Calculated properties

[DFT (r2SCAN)] CaO3 (space group Aea2): hole eff. mass (directional harmonic avg.) = 1.985 m₀
[DFT (r2SCAN)] Ca2MgO3 (space group P-3m1): hole eff. mass (directional harmonic avg.) = 0.935 m₀
[PBEsol+U] Co2SbAsSe2 (space group P21): hole eff. mass (directional harmonic avg.) = 0.315 m₀
[DFT (LDA)] Rb2MgZn2Se4 (space group C2/m) (remark: doubtful): hole eff. mass (directional harmonic avg.) = 0.493 m₀
[r2SCAN+D3(BJ)] Ca2AlTaO6 (space group Fm-3m): hole eff. mass (directional harmonic avg.) = 1.137 m₀, maximum zone-centre vibrational frequency of the computational cell = 936.9 cm⁻¹
[DFT-PBEsol] Ga4NAs2Sb (space group I-42m) (remark: doubtful: the gap is so narrow that the bands may be inverted): hole eff. mass (directional harmonic avg.) = 0.597 m₀
[SOGGA] NaAgF2 (space group P21/m) (remark: doubtful): hole eff. mass (directional harmonic avg.) = 2.770 m₀
[mBEEF] ordered Cs0.5K0.5NaTe (space group P4mm) (remark: doubtful): hole eff. mass (directional harmonic avg.) = 1.170 m₀
[DFT-PBEsol] ordered Cd0.25Hg0.5Zn0.25S (space group Cm): hole eff. mass (directional harmonic avg.) = 0.133 m₀, arithmetic mean of the Voigt and Reuss shear moduli = 19.61 GPa, VRH Young's modulus = 53.39 GPa, maximum zone-centre vibrational frequency of the computational cell = 311.2 cm⁻¹, Voigt-Reuss-Hill Poisson ratio ν_VRH = 0.361, longitudinal wave speed cL in a polycrystal = 3.801 km s⁻¹
[HLE17] Na2YSbTe4 (space group P2/m): hole eff. mass (directional harmonic avg.) = 0.416 m₀
[DFT (r2SCAN)] SrCa3Mg2Se6 (space group C2): hole eff. mass (directional harmonic avg.) = 0.470 m₀, maximum zone-centre vibrational frequency of the computational cell = 263.9 cm⁻¹
[DFT-PBEsol] KGaPH (space group P3m1) (remark: doubtful): hole eff. mass (directional harmonic avg.) = 0.299 m₀
[r2SCAN+SOC] Mg2SnSe4 (space group I-42m): hole eff. mass (directional harmonic avg.) = 0.557 m₀
[DFT-PBEsol] NaCa2BiO (space group P4/mmm): hole eff. mass (directional harmonic avg.) = 0.153 m₀, arithmetic mean of the Voigt and Reuss shear moduli = 42.49 GPa, VRH Young's modulus = 100.8 GPa, C11 = 108.0 GPa, C12 = 35.67 GPa
[DFT-PBEsol] Sr6S5Te (space group C2/m): hole eff. mass (directional harmonic avg.) = 0.491 m₀, arithmetic mean of the Voigt and Reuss shear moduli = 31.36 GPa, VRH Young's modulus = 77.50 GPa, Voigt-Reuss-Hill Poisson ratio ν_VRH = 0.236, longitudinal wave speed cL in a polycrystal = 4.759 km s⁻¹
[DFT (r2SCAN)] beryllium selenate (BeSeO4) (space group I-4) (remark: doubtful): hole eff. mass (directional harmonic avg.) = 2.683 m₀
[HISS] Na2AgTlCl6 (space group R3) (remark: doubtful): hole eff. mass (directional harmonic avg.) = 1.308 m₀
[DFT-PBEsol] ordered Zr0.5Ti1.5N2O (space group Amm2) (remark: doubtful: it relaxed to a cell whose proportions differ from the given one's by over 8%): hole eff. mass (directional harmonic avg.) = 0.503 m₀, arithmetic mean of the Voigt and Reuss shear moduli = 41.50 GPa, VRH Young's modulus = 115.2 GPa, maximum zone-centre vibrational frequency of the computational cell = 874.9 cm⁻¹, mixing energy relative to Zr2N2O and Ti2N2O in the I4/mmm structure = 22.75 meV/atom, Voigt-Reuss-Hill Poisson ratio ν_VRH = 0.388
[DFT (r2SCAN)] ordered LiAlSe0.5Te1.5 (space group C2): hole eff. mass (directional harmonic avg.) = 0.523 m₀, maximum zone-centre vibrational frequency of the computational cell = 356.7 cm⁻¹
[DFT (LDA)] AsAt3 (space group R-3): hole eff. mass (directional harmonic avg.) = 1.107 m₀, arithmetic mean of the Voigt and Reuss shear moduli = 9.74 GPa, VRH Young's modulus = 24.63 GPa, C11 = 36.32 GPa, C12 = 10.23 GPa
[DFT (r2SCAN)] Fe3Ti2Si (space group P-3m1): hole eff. mass (directional harmonic avg.) = 0.553 m₀, arithmetic mean of the Voigt and Reuss shear moduli = 153.4 GPa, VRH Young's modulus = 377.6 GPa, maximum zone-centre vibrational frequency of the computational cell = 340.9 cm⁻¹, mixing energy relative to FeSi and FeTi in the Pm-3m structure = -169.0 meV/atom, Voigt-Reuss-Hill Poisson ratio ν_VRH = 0.231
[vdW-DF3-opt2] AgCd2GaSe4 (space group I-42m): hole eff. mass (directional harmonic avg.) = 0.119 m₀
[OFR2] Sn2PtSe5S (space group Cm): hole eff. mass (directional harmonic avg.) = 0.419 m₀
[DFT (LDA)] HfSn2GeO8 (space group Immm): hole eff. mass (directional harmonic avg.) = 1.593 m₀